the reactant complex of the gas-phase protolysis AlF3 + CH3CH(CH3)OH → Al(CH3CH(CH3)O)F2 + HF, singlet by ωB97X-D3(BJ) → Al-F internuclear distance for the bond broken in going from reactants to products 1.67 Å, Mayer bond order of the reaction's scissile Al–F bond 1.06, H-O internuclear distance for the bond broken in going from reactants to products 0.97 Å, Mayer bond order of the reaction's scissile H–O bond 0.93, Al–O separation for the bond created by the reaction 1.90 Å, aluminum-oxygen bond order from Mayer analysis for the bond that the reaction forms 0.57
product-side complex on the gas-phase ligand-exchange pathway from HfF4 + Al(CH3)2Cl to HfClF3 + Al(CH3)2F, total electron spin 0 by ωB97X-D3(BJ) → Al–F separation for the bond created by the reaction 1.83 Å, aluminum-fluorine bond order from Mayer analysis for the bond that the reaction forms 0.55